Simulation summary

| formula | space group | method | result |
|---|---|---|---|
| Li3Cu | Pm-3m | DFT (PBEsol) | orientationally averaged unscreened plasma frequency 6.127 eV; ρ × λ (directional average) 10.59 10⁻¹⁶ Ω m²; Hill-averaged Poisson ratio 0.305; longitudinal sound speed in the polycrystalline material 4.329 km s⁻¹; transverse sound velocity v<sub>t</sub> of the polycrystalline aggregate 2.292 km s⁻¹; elastic Debye temperature θ<sub>D</sub> 311.2 K |
| rhombohedral Sb | R-3m | PBE+D4 | orientationally averaged unscreened plasma frequency 2.587 eV; unscreened plasma energy in the basal plane 2.882 eV; c-axis Drude plasma frequency 1.863 eV; ρ × λ (directional average) 69.65 10⁻¹⁶ Ω m²; bulk resistivity × MFP, basal plane 59.16 10⁻¹⁶ Ω m² |